Relaxed structures from a DFT study of the As vacancy at the Ga core of the perfect 60° dislocation in GaAs (F-43m)

They can include metastable forms and reference structures, such as a clean host or a free molecule. Learned potentials proposed many of the starting structures, and made any amorphous part.

The defect in the dipole's cell (As287Ga288, charge +1), relaxed in r2SCAN:
575
Lattice="18.9511 -19.7375 -0.8986 22.6495 19.7375 0.508 0 0 16.0337" pbc="T T T"
As 23.065 -3.676 0.017
Ga 18.35 -2.878 0.002
Ga 25.371 -2.82 0.048
As 16.114 -3.755 0.089
As 20.637 -16.857 0.212
Ga 23.02 -16.027 0.209
As 23.186 -13.559 0.239
As 25.608 -10.28 0.239
Ga 20.935 -9.442 0.226
As 20.896 -6.976 0.166
As 27.97 -6.939 0.232
Ga 16.275 -6.196 0.226
Ga 23.204 -6.148 0.152
Ga 16.1 -16.034 0.265
As 16.266 -13.581 0.325
Ga 25.551 -12.774 0.256
Ga 18.574 -12.737 0.265
As 18.629 -10.279 0.268
Ga 27.955 -9.464 0.282
Ga 30.326 -6.084 0.332
As 30.41 -3.525 0.328
Ga 14.067 -9.487 0.386
As 14.019 -7.063 0.391
Ga 11.653 -3.021 0.419
As 11.145 -0.646 0.39
As 11.783 -10.301 0.509
Ga 32.954 -2.739 0.527
Ga 9.483 -6.373 0.621
As 7.169 -7.052 0.724
As 9.479 -3.991 0.747
As 40.418 -0.429 0.665
As 33.457 -0.304 0.722
Ga 35.883 0.444 0.693
As 36.431 2.865 0.833
Ga 5.177 -2.856 0.879
Ga 1.194 0.445 1.049
Ga 32.093 3.947 0.99
Ga 34.43 7.029 0.958
As 5.711 -0.44 1.076
Ga 8.138 0.325 1.072
As 8.821 2.739 1.142
As 29.862 3.053 1.088
As 32.116 6.339 1.052
Ga 27.564 7.077 1.228
Ga 29.82 10.279 1.159
Ga 11.355 3.44 1.266
As 11.314 5.994 1.255
As 25.31 6.209 1.34
Ga 13.65 6.912 1.33
As 13.661 9.434 1.287
As 27.527 9.496 1.252
Ga 22.971 10.296 1.348
Ga 25.336 13.596 1.341
Ga 25.434 3.768 1.387
As 18.403 6.155 1.404
Ga 20.706 6.991 1.396
As 20.669 9.451 1.375
Ga 16.004 10.265 1.355
As 23.03 12.75 1.382
As 16.073 12.754 1.366
Ga 18.432 13.56 1.402
As 25.508 16.046 1.422
As 14.456 -0.547 1.546
As 16.252 2.832 1.459
As 23.213 2.868 1.481
Ga 18.55 3.69 1.483
As 18.63 16.023 1.468
Ga 21.002 16.872 1.469
As 21.441 -0.425 1.718
Ga 16.684 0.385 1.665
Ga 23.722 0.438 1.664
As 28.287 -0.384 1.817
As 19.544 -3.707 2.025
Ga 21.819 -2.868 1.987
As 26.62 -3.668 2.085
Ga 14.943 -2.932 2.075
Ga 30.277 0.88 2.131
Ga 19.525 -16.02 2.222
Ga 22.035 -12.735 2.243
As 22.093 -10.268 2.232
Ga 24.423 -9.457 2.232
As 17.435 -7.008 2.229
As 24.396 -6.979 2.171
Ga 19.713 -6.163 2.162
Ga 26.721 -6.149 2.207
Ga 28.95 -2.773 2.198
As 17.183 -16.879 2.256
As 19.703 -13.562 2.263
Ga 15.179 -12.726 2.345
As 29.121 -10.33 2.307
Ga 17.489 -9.456 2.277
As 15.204 -10.292 2.375
As 31.5 -6.924 2.36
Ga 12.878 -6.267 2.413
As 12.76 -3.854 2.402
Ga 10.643 -9.526 2.536
Ga 33.873 -6.135 2.472
As 34.04 -3.651 2.539
As 10.621 -7.127 2.598
Ga 36.47 -2.86 2.583
As 36.953 -0.427 2.686
Ga 39.341 0.426 2.677
Ga 6.082 -6.207 2.753
Ga 8.469 -3.099 2.795
Ga 32.59 0.734 2.803
As 6.166 -3.776 2.857
Ga 35.448 3.794 2.86
As 35.537 6.213 2.942
As 2.268 -0.41 3.048
As 33.154 3.095 2.968
As 9.054 -0.731 3.099
Ga 4.649 0.436 3.078
As 5.2 2.864 3.109
Ga 7.65 3.614 3.141
Ga 28.747 3.882 3.13
Ga 30.995 7.112 3.079
As 30.967 9.513 3.141
As 7.757 6.107 3.167
As 28.72 6.294 3.208
Ga 10.137 6.876 3.24
As 12.667 2.699 3.308
Ga 24.155 7.027 3.345
As 24.112 9.473 3.342
Ga 12.495 10.287 3.281
Ga 26.397 10.313 3.27
As 26.431 12.747 3.326
Ga 13.153 0.229 3.427
As 26.581 2.91 3.394
Ga 14.985 3.631 3.42
As 14.876 6.118 3.358
As 21.881 6.167 3.399
Ga 17.202 6.965 3.395
As 17.18 9.443 3.366
Ga 19.507 10.269 3.379
As 19.575 12.734 3.403
Ga 21.903 13.578 3.393
Ga 24.438 16.895 3.442
As 19.766 2.86 3.507
Ga 22.034 3.71 3.47
As 22.101 16.033 3.463
As 17.93 -0.443 3.707
Ga 20.195 0.417 3.682
Ga 27.038 0.497 3.732
As 24.828 -0.438 3.766
As 23.025 -3.71 4.027
Ga 18.35 -2.877 4.006
Ga 25.326 -2.871 4.031
As 16.115 -3.752 4.096
As 20.635 -16.856 4.219
Ga 23.018 -16.026 4.217
As 23.185 -13.559 4.247
As 25.607 -10.278 4.246
Ga 20.929 -9.453 4.235
As 20.881 -6.992 4.176
As 27.965 -6.929 4.232
Ga 16.278 -6.193 4.233
Ga 23.185 -6.174 4.158
As 30.354 -3.444 4.242
Ga 16.113 -16.032 4.277
As 16.272 -13.579 4.336
Ga 25.55 -12.772 4.265
Ga 18.577 -12.74 4.276
As 18.625 -10.284 4.277
Ga 27.954 -9.451 4.29
Ga 30.304 -6.003 4.313
Ga 14.074 -9.478 4.395
As 14.022 -7.057 4.4
Ga 11.654 -3.02 4.428
As 11.145 -0.645 4.398
As 11.79 -10.288 4.519
Ga 32.894 -2.735 4.525
Ga 9.483 -6.373 4.63
As 7.169 -7.05 4.732
As 40.42 -0.429 4.673
Ga 35.918 0.448 4.713
As 9.481 -3.99 4.756
As 33.509 -0.317 4.762
As 36.448 2.872 4.845
Ga 5.177 -2.856 4.887
Ga 32.13 3.973 5.009
Ga 34.445 7.045 4.968
As 5.709 -0.439 5.085
Ga 8.137 0.325 5.081
Ga 1.194 0.446 5.057
As 29.894 3.108 5.131
As 32.13 6.36 5.063
As 8.82 2.739 5.151
Ga 27.562 7.077 5.227
Ga 29.82 10.281 5.168
Ga 11.355 3.44 5.275
As 11.314 5.993 5.264
As 25.308 6.204 5.34
Ga 13.651 6.91 5.343
As 13.663 9.431 5.304
As 27.527 9.497 5.255
Ga 22.968 10.306 5.347
Ga 25.338 13.595 5.348
Ga 25.431 3.762 5.38
As 18.402 6.154 5.409
Ga 20.704 6.991 5.396
As 20.669 9.452 5.38
Ga 16.006 10.264 5.365
As 16.074 12.752 5.38
As 23.029 12.757 5.386
Ga 18.432 13.559 5.413
As 25.508 16.046 5.431
As 16.251 2.831 5.465
As 23.203 2.869 5.49
Ga 18.548 3.688 5.484
As 18.632 16.022 5.479
Ga 21.004 16.872 5.48
As 14.461 -0.547 5.551
As 21.365 -0.44 5.749
Ga 16.691 0.385 5.664
Ga 23.61 0.433 5.711
As 28.282 -0.353 5.788
As 19.527 -3.717 6.036
Ga 21.799 -2.88 5.995
As 26.612 -3.659 6.079
Ga 14.946 -2.931 6.084
Ga 30.274 0.917 6.083
Ga 19.529 -16.02 6.234
As 22.094 -10.269 6.242
Ga 24.424 -9.458 6.24
As 17.428 -7.013 6.239
As 24.394 -6.98 6.177
Ga 19.705 -6.172 6.172
Ga 26.718 -6.142 6.206
Ga 28.951 -2.768 6.162
As 17.19 -16.878 6.27
As 19.705 -13.562 6.274
Ga 22.036 -12.735 6.253
As 29.12 -10.326 6.312
Ga 17.487 -9.459 6.287
As 31.482 -6.889 6.343
Ga 15.18 -12.727 6.355
As 15.202 -10.294 6.385
Ga 12.881 -6.264 6.423
As 12.762 -3.851 6.412
Ga 10.646 -9.519 6.546
Ga 33.861 -6.125 6.475
As 34.023 -3.642 6.531
As 10.624 -7.122 6.607
Ga 36.462 -2.859 6.588
As 36.975 -0.43 6.703
Ga 39.354 0.427 6.691
Ga 6.083 -6.206 6.762
Ga 8.471 -3.099 6.803
Ga 32.574 0.735 6.803
As 6.167 -3.776 6.865
Ga 35.457 3.793 6.872
As 33.163 3.092 6.985
As 35.538 6.213 6.951
As 9.057 -0.731 7.107
As 2.263 -0.408 7.059
Ga 4.646 0.437 7.088
As 5.198 2.864 7.118
Ga 7.649 3.615 7.149
Ga 28.751 3.924 7.146
Ga 31.001 7.122 7.091
As 7.757 6.109 7.175
As 28.717 6.325 7.219
Ga 10.137 6.88 7.248
As 30.97 9.521 7.151
As 12.669 2.699 7.317
Ga 24.141 7.053 7.328
As 24.107 9.49 7.339
Ga 12.487 10.312 7.282
Ga 26.4 10.311 7.277
As 26.433 12.746 7.334
Ga 13.159 0.23 7.435
As 26.58 2.947 7.397
Ga 14.988 3.63 7.43
As 14.88 6.116 7.368
As 21.875 6.174 7.404
Ga 17.205 6.964 7.404
As 17.183 9.442 7.376
Ga 19.51 10.269 7.388
As 19.577 12.734 7.413
Ga 21.904 13.576 7.404
As 19.754 2.862 7.515
Ga 22.017 3.719 7.467
As 22.101 16.033 7.474
Ga 24.438 16.896 7.451
As 17.903 -0.449 7.726
Ga 20.154 0.419 7.705
Ga 27.023 0.534 7.69
As 24.82 -0.426 7.769
As 23.02 -3.708 8.033
Ga 18.349 -2.881 8.021
Ga 25.316 -2.865 8.02
As 16.113 -3.755 8.109
As 20.635 -16.857 8.232
Ga 23.019 -16.027 8.228
Ga 20.929 -9.454 8.244
As 20.88 -6.992 8.185
As 27.964 -6.926 8.233
Ga 16.277 -6.196 8.245
Ga 23.186 -6.174 8.163
As 30.342 -3.42 8.244
Ga 16.113 -16.033 8.289
As 16.27 -13.58 8.346
As 23.186 -13.559 8.257
Ga 25.551 -12.771 8.274
Ga 18.576 -12.74 8.286
As 18.624 -10.284 8.287
As 25.608 -10.278 8.254
Ga 27.954 -9.45 8.296
Ga 30.299 -5.989 8.311
Ga 14.074 -9.48 8.405
As 14.021 -7.058 8.41
Ga 11.655 -3.019 8.438
As 11.148 -0.644 8.405
As 11.789 -10.289 8.528
Ga 32.894 -2.734 8.527
Ga 9.485 -6.372 8.64
As 7.171 -7.048 8.743
As 40.413 -0.428 8.695
Ga 35.919 0.447 8.717
As 9.481 -3.99 8.765
As 33.513 -0.322 8.753
Ga 5.178 -2.855 8.894
As 36.449 2.87 8.859
Ga 32.13 3.974 9.021
Ga 34.443 7.044 8.977
As 5.712 -0.439 9.092
Ga 8.14 0.326 9.088
Ga 1.19 0.446 9.073
As 29.879 3.141 9.148
As 32.129 6.362 9.074
As 8.821 2.741 9.159
Ga 27.565 7.085 9.244
Ga 29.822 10.283 9.18
Ga 11.357 3.442 9.284
Ga 25.378 3.854 9.326
As 11.315 5.996 9.271
As 25.288 6.27 9.33
Ga 13.65 6.916 9.348
As 13.661 9.441 9.302
As 27.528 9.504 9.269
As 18.404 6.154 9.421
Ga 20.706 6.993 9.408
As 20.67 9.452 9.39
Ga 16.005 10.27 9.372
Ga 22.972 10.297 9.362
As 16.07 12.759 9.382
As 23.031 12.75 9.397
Ga 18.43 13.561 9.421
Ga 25.339 13.595 9.354
As 25.51 16.046 9.438
As 16.252 2.831 9.477
As 23.188 2.885 9.489
Ga 18.548 3.689 9.499
As 18.626 16.025 9.486
Ga 21 16.873 9.489
As 14.456 -0.548 9.566
Ga 16.684 0.384 9.687
Ga 23.589 0.449 9.701
As 21.355 -0.44 9.761
As 28.291 -0.339 9.785
Ga 21.815 -2.878 10.013
As 19.539 -3.714 10.051
As 26.604 -3.668 10.07
Ga 14.943 -2.933 10.095
Ga 30.271 0.959 10.094
Ga 19.526 -16.021 10.245
Ga 24.424 -9.458 10.248
As 17.431 -7.013 10.25
As 24.394 -6.978 10.186
Ga 19.709 -6.17 10.183
Ga 26.72 -6.154 10.209
Ga 28.923 -2.784 10.166
As 17.184 -16.88 10.283
As 19.704 -13.563 10.284
Ga 22.036 -12.735 10.262
As 22.094 -10.268 10.251
As 29.121 -10.323 10.319
Ga 17.486 -9.46 10.297
As 31.49 -6.888 10.336
Ga 15.174 -12.731 10.365
As 15.2 -10.297 10.395
Ga 12.879 -6.266 10.433
As 12.76 -3.853 10.422
Ga 33.868 -6.121 10.485
As 34.025 -3.637 10.537
Ga 10.645 -9.524 10.557
As 10.623 -7.126 10.618
Ga 36.46 -2.855 10.596
As 36.934 -0.423 10.733
Ga 39.33 0.427 10.71
Ga 6.082 -6.204 10.771
Ga 8.47 -3.098 10.812
Ga 32.566 0.717 10.783
As 6.166 -3.774 10.873
Ga 35.442 3.787 10.883
As 33.15 3.071 10.993
As 35.53 6.206 10.961
As 9.056 -0.731 11.115
As 2.27 -0.411 11.067
Ga 4.651 0.436 11.096
As 5.201 2.865 11.127
Ga 30.998 7.118 11.105
Ga 7.651 3.616 11.158
Ga 28.774 3.924 11.191
As 7.758 6.11 11.184
As 28.716 6.328 11.242
As 30.97 9.517 11.163
Ga 26.746 0.763 11.252
As 12.669 2.7 11.326
Ga 10.139 6.88 11.256
Ga 12.49 10.308 11.287
Ga 26.396 10.318 11.289
As 26.431 12.751 11.343
Ga 13.152 0.23 11.447
As 26.519 3.123 11.358
Ga 14.987 3.632 11.439
As 14.879 6.118 11.373
As 21.876 6.175 11.419
Ga 17.205 6.966 11.413
Ga 24.147 7.037 11.367
As 17.182 9.443 11.382
As 24.11 9.48 11.36
Ga 19.51 10.269 11.397
As 19.577 12.733 11.419
Ga 21.905 13.574 11.412
As 19.76 2.862 11.529
Ga 22.023 3.723 11.487
As 22.102 16.03 11.48
Ga 24.439 16.893 11.458
As 17.916 -0.447 11.742
Ga 20.173 0.421 11.737
As 24.795 -0.429 11.803
Ga 18.348 -2.881 12.032
Ga 25.374 -2.859 12.031
As 16.112 -3.759 12.117
As 23.057 -3.688 12.057
As 20.638 -16.857 12.239
Ga 23.021 -16.026 12.236
As 20.892 -6.982 12.196
As 27.968 -6.926 12.241
Ga 23.2 -6.158 12.175
As 30.378 -3.424 12.226
Ga 16.102 -16.036 12.3
As 23.187 -13.557 12.265
Ga 25.552 -12.771 12.283
Ga 18.574 -12.739 12.295
As 18.628 -10.282 12.296
As 25.609 -10.275 12.263
Ga 27.956 -9.457 12.307
Ga 20.934 -9.446 12.253
Ga 16.271 -6.202 12.254
Ga 30.314 -6.037 12.319
As 16.266 -13.582 12.355
Ga 14.057 -9.499 12.413
As 14.014 -7.072 12.418
Ga 11.653 -3.019 12.446
As 11.144 -0.643 12.417
As 11.771 -10.323 12.537
Ga 32.922 -2.723 12.543
Ga 9.483 -6.371 12.648
As 40.42 -0.431 12.695
Ga 35.848 0.449 12.749
As 7.169 -7.046 12.751
As 9.48 -3.989 12.774
As 33.399 -0.296 12.802
Ga 5.177 -2.856 12.903
As 36.431 2.862 12.869
Ga 32.028 3.864 13.024
Ga 34.404 6.999 12.985
As 5.712 -0.44 13.101
Ga 8.14 0.325 13.097
Ga 1.195 0.445 13.076
As 29.804 2.892 13.144
As 32.088 6.276 13.077
As 8.822 2.74 13.167
Ga 29.82 10.286 13.187
Ga 11.356 3.441 13.292
As 11.316 5.995 13.279
Ga 27.562 7.098 13.26
As 13.662 9.437 13.308
As 27.523 9.512 13.278
As 18.403 6.155 13.43
As 25.305 6.228 13.367
Ga 13.651 6.913 13.355
Ga 20.705 6.992 13.423
As 20.67 9.452 13.4
Ga 16.006 10.267 13.378
Ga 22.971 10.298 13.374
As 16.072 12.756 13.389
As 23.03 12.75 13.407
Ga 18.433 13.56 13.428
Ga 25.337 13.595 13.366
As 25.509 16.045 13.447
As 16.253 2.832 13.486
As 23.189 2.881 13.511
Ga 18.551 3.69 13.512
Ga 25.401 3.792 13.457
As 18.63 16.022 13.489
Ga 21.003 16.869 13.495
As 14.456 -0.547 13.573
Ga 16.684 0.385 13.695
As 21.402 -0.428 13.784
Ga 23.651 0.463 13.795
Ga 21.818 -2.867 14.026
As 19.543 -3.71 14.056
As 26.681 -3.587 14.118
Ga 14.943 -2.932 14.102
As 24.419 -6.948 14.198
Ga 19.709 -6.167 14.19
Ga 26.759 -6.132 14.231
As 17.188 -16.879 14.287
Ga 19.53 -16.017 14.25
As 19.709 -13.557 14.29
Ga 22.042 -12.726 14.27
As 22.105 -10.254 14.259
As 29.122 -10.329 14.329
Ga 17.48 -9.464 14.304
Ga 24.44 -9.441 14.259
As 17.43 -7.016 14.257
Ga 29.124 -3.199 14.284
Ga 15.156 -12.747 14.371
As 15.192 -10.308 14.401
As 31.491 -6.906 14.358
Ga 12.879 -6.267 14.439
As 12.76 -3.854 14.428
Ga 33.87 -6.131 14.492
As 34.036 -3.646 14.546
Ga 10.644 -9.525 14.561
As 10.623 -7.127 14.623
Ga 36.47 -2.86 14.603
Ga 29.762 0.806 14.603
As 36.952 -0.428 14.717
Ga 39.341 0.427 14.704
Ga 6.081 -6.205 14.78
Ga 8.468 -3.098 14.82
Ga 32.314 0.67 14.83
As 6.165 -3.775 14.883
Ga 35.392 3.748 14.885
As 33.083 3.01 14.998
As 35.507 6.177 14.967
As 9.055 -0.731 15.125
As 2.269 -0.411 15.074
Ga 4.65 0.435 15.103
As 5.201 2.863 15.135
Ga 28.736 3.929 15.113
Ga 31.003 7.115 15.098
Ga 7.651 3.614 15.166
As 7.758 6.107 15.192
As 28.725 6.326 15.236
As 30.971 9.515 15.165
As 12.668 2.699 15.334
Ga 10.139 6.876 15.264
Ga 12.494 10.296 15.294
Ga 26.396 10.316 15.302
As 26.579 2.94 15.425
Ga 14.987 3.631 15.447
As 14.878 6.118 15.382
As 21.879 6.173 15.43
Ga 17.204 6.966 15.422
Ga 24.152 7.032 15.381
As 17.181 9.443 15.391
As 24.111 9.476 15.37
Ga 19.509 10.268 15.406
As 19.576 12.733 15.428
As 26.43 12.749 15.354
Ga 21.905 13.574 15.421
Ga 13.152 0.229 15.454
As 19.763 2.861 15.539
Ga 22.029 3.72 15.51
As 22.102 16.03 15.489
Ga 24.438 16.894 15.467
Ga 27.371 0.554 15.608
As 17.916 -0.445 15.745
As 25.056 -0.368 15.735
Ga 20.175 0.416 15.738
